At the PBEsol ΔSCF on r2SCAN+rVV10 geometries level, a Si atom (in Cl4Si2; bonded to Cl and Si, and to N of the surface) of the adsorbed product of the step N-Si(SiCl3)Cl2* + H → N-Si(SiCl3)Cl* + HCl (earlier: Si2Cl6 binds at N-H and loses Cl as HCl; SiCl3 = trichlorosilyl) on β-Si₃N₄(0001) (6.0 NH₂/nm², 6.0 NH/nm²) (0.67 nm⁻² coverage) (remark: not checked against measurements; the product may have lower forms; less sure, as electrons probably drifted into a level that the hole pulls down) shows a BE(Si 2p3/2) − BE(Si 2p3/2, Si bonded to 3 Cl and Si in Si₂Cl₆ gas) of -3.75 eV.
According to RPBE ΔSCF on r2SCAN+rVV10 geometries, a Si atom (in Cl3Si; bonded to 3 Cl, and to O of the surface) of the adsorbed product of the step Si2Cl6 → SiCl3* + SiCl3* (SiCl3 = trichlorosilyl) on Ru(0001)-p(2×2)-O (θ = 1/4, hcp sites) (0.99 nm⁻² coverage) (remark: not checked against measurements; the product may have lower forms) has a work-function-corrected Si 2p3/2 BE shift (adsorbate-free surface Φ added) relative to Si bonded to 3 Cl and Si in gas-phase Si₂Cl₆ of -1.69 eV.
At the r2SCAN ΔSCF on r2SCAN+rVV10 geometries level, a Si atom (in C4H13N2Si; bonded to H and 2 N, and to N of the surface) of the adsorbed product of the step N-H* + SiH(NMe2)3 → N-SiH(NMe2)2* + HNMe2 on NH-terminated TiN(111) (1 ML of NH on the sites of the next N layer) (1.08 nm⁻² coverage) (remark: not checked against measurements; an idealized termination; the product may have lower forms; the hole is probably overscreened in this small cell) shows a core-level Si 2p3/2 binding-energy shift (relative to Si bonded to H and 3 N in gaseous SiH(NMe2)3, after adding the adsorbate-free surface's work function) of -2.19 eV and a final-state (screening) part of the Si 2p3/2 shift (relative to Si bonded to H and 3 N in gaseous SiH(NMe2)3, after adding the adsorbate-free surface's work function) of -1.90 eV.
At the r2SCAN ΔSCF on r2SCAN+rVV10 geometries level, a Si atom (bonded to 3 Cl, and to N of the surface) of intact adsorbed Si2Cl6 on clean, distorted cubic TaN(100) surface (0.65 nm⁻² coverage) (remark: not checked against measurements; the thin slab distorts; the surface is metastable, as it has a lower form; partly dissociated, with a bond stretched by over 18%; the slab is probably too thin, so it may be 0.4 eV off) shows a work-function-corrected Si 2p3/2 BE shift (adsorbate-free surface Φ added) relative to Si bonded to 3 Cl and Si in gas-phase Si₂Cl₆ of -4.98 eV, a ΔBE_initial(Si 2p3/2) vs Si bonded to 3 Cl and Si in gas-phase Si₂Cl₆ (adsorbate-free surface WF added) of -2.33 eV and a screening contribution to the Si 2p3/2 binding energy shift with respect to Si bound to 3 Cl and Si in gaseous Si₂Cl₆ (adsorbate-free surface work function added) of -2.65 eV.